First-principles data

compound; space group; case; functional; remark; result
a-InGaZnO (In:Ga:Zn = 2:1:1); -; "O atom (bonded to 3 In and 1 Ga; 3.14 Å from the defect) at interstitial H (charge -1; as H on metal; nearest metals In at 1.8 Å, In at 2.7 Å, Zn at 2.8 Å, Zn at 2.9 Å and Zn at 3.5 Å)"; DFT-r2SCAN; "not checked against measurements; a learned potential made the glass; usually not the lowest form at this charge; without the cell's charged background, about 0.2 eV higher per unit of positive charge; with the core hole its sign may differ"; "ΔE_B(O 1s, initial state) with respect to the pristine-film O average 0.27 eV; initial-state O 1s core-level shift (CLS) from the same atom's binding energy in the pristine structure -0.12 eV"
hydroxylated α-Al₂O₃(11̄02) with terminal and bridging OH densities of 4.1 and 4.1 nm⁻²; -; "band of the bend of OH bonded to three Al (the 3rd highest in wavenumber of 4 such; one mode per cell) at the reacting site after the step O-H* + HfCl4 → O-HfCl3* + HCl, 1.2 nm² cell"; DFT-PBEsol; "not checked against measurements; the product may have lower forms"; per-cell infrared absorption intensity for light polarized normal to the surface 0.6 km/mol
reaction Ru(CH2CHCH2)2(cod)* → Ru(CH2CHCH2)(CH2CHCH)(cod)* + H* on Ru(0001) precovered with 7.5 O per nm²; -; 1.59 nm² cell, cod: 1,5-cyclooctadiene; rev-vdW-DF2; -; "transition-state C–H bond length for the bond being broken 1.69 Å; magnitude of the TS imaginary frequency with the slab atoms held fixed 706 cm⁻¹; q_Bader(ads) at the TS 0.28 e; ΔE_ZPE‡ for the forward reaction -0.15 eV"
hexagonal Ti₃SiC₂; P6₃/mmc; In diffusing by the vacancy mechanism, on Si's site, paired with a vacancy of Si; optB86b-vdW on r2SCAN geometries; the same calculation in r2SCAN missed its lab check; diffusion activation energy at constant vacancy concentration 0.93 eV
N₂H₄* → NH₂NH* + H* on Ir(111) precovered with 1.9 hfac nm⁻²; -; 1.61 nm² cell, hfac: hexafluoroacetylacetonate; harmonic transition-state theory on RPBE//rev-vdW-DF2; the barrier may be too high, as the path starts above the reactants' lowest state; "log10 of the forward rate constant in s⁻¹ at 200 °C 5.7; log10 of the forward rate constant in s⁻¹ at 300 °C 7.0; log10 of the forward rate constant in s⁻¹ at 400 °C 8.0; log10 of the reverse reaction rate per site in s⁻¹ at unit coverages and 300 °C 4.4"
bare, unpassivated (111) Cu₂O; -; "O atom (in C2F3O2; bonded to C; accepting an H bond from O) of reacted CF3COOH (split into C2F3O2 (on Cu) and H (on O)), coverage 0.81 per nm²"; r2SCAN+rVV10; "another termination may be more stable; the surface is metastable, as it has a lower form; includes a rearrangement of the slab; other products may be lower"; "r(O-C) 1.24 Å; H···acceptor distance of the hydrogen bond accepted from O 1.45 Å; z − z(top heavy atom of the adsorbate-free surface) 2.1 Å"
rock salt AlN with Li on 12.5% of the cation sites and V on 12.5% of the cation sites; -; stress-free, one quasi-random Al36Li6V6N48 cell; DFT-PBEsol; not checked against measurements; cell length a 4.066 Å
monoclinic HfO₂; P2₁/c; Mg-Ti pair (Mg(Hf)–Ti(Hf)), in its lowest form at each charge; DFT-r2SCAN; "the pair may not be bound; the supercell may bias an open shell's anisotropy; not checked against measurements"; "lowest principal value of the force dipole tensor at defect charge q = -3, Fermi level at the top of the valence band (positive when it dilates the crystal) -5.6 eV; intermediate principal component of the defect elastic dipole in charge state -3, Fermi energy at the valence-band maximum, positive for a defect that expands the host -0.2 eV; largest principal elastic dipole component, q = -3, Fermi level referenced to and set at the VBM (positive sign for lattice dilation) 10.2 eV"
Zn-doped Σ9 (114)[11̄0] symmetric tilt grain boundary of fcc Rh; -; one solute atom per 1.23 nm²; DFT-r2SCAN; "not checked against measurements; the host has moments that may be an artifact; the fracture surfaces are metastable"; surface segregation energy from a substitutional site in bulk Rh, solute left at its as-cleaved site (negative if bound) -0.33 eV
a-InGaZnO (In:Ga:Zn = 1:4:1); -; "O atom (bonded to 3 Ga; 3.11 Å from the defect) at an O vacancy (charge 0; the missing O was bonded to 3 Ga; nearest metals Ga at 1.5 Å, Ga at 1.6 Å, Ga at 2.6 Å, Ga at 3.5 Å and Zn at 3.5 Å)"; DFT-r2SCAN; "such values missed their lab check; a learned potential made the glass; the sign means little, as η is near 1"; "¹⁷O C_Q 3.82 MHz; asymmetry parameter of the nuclear quadrupole interaction 0.94"
HfZrO4; Pc; Sr on Hf's site next to W on Hf's site, polar orthorhombic phase, Hf and Zr in alternate (001) planes, charge +1, spin 1/2, about C1 symmetry, nucleus: O with 1 Hf at 2.08 Å, 1 O at 2.08 Å, 1 Zr at 2.10 Å and 1 Sr at 2.32 Å, with the most spin; DD-PBE0 on HSE06 geometries; this charge is never the stable one; "¹⁷O hyperfine coupling (A_xx + A_yy + A_zz)/3 -51.2 MHz; electron–nuclear dipolar coupling constant T for ¹⁷O (A∥ = A_iso + 2T) -94.7 MHz; ¹⁷O quadrupole coupling constant -9.78 MHz; spin-up minus spin-down electron count in the atom's Voronoi cell 0.586 electrons"
otherwise H-passivated Si(001)-2×1 surface; -; reaction H2Se(g) → SeH* + H* (dissociative adsorption) at neighbouring atoms of two dimers in one row (bare Si and bare Si), 2.36 nm² cell; r2SCAN+rVV10; not checked against measurements; "E_ads of the unreacted molecule (negative = bound) -0.66 eV; E(product) − E(separated reactants) -2.97 eV"